DFT results

* CoNi7Si2Ge2 in Pm, at 10 GPa: WC DOS within ~0.4 eV of EF 0.445 states/eV per atom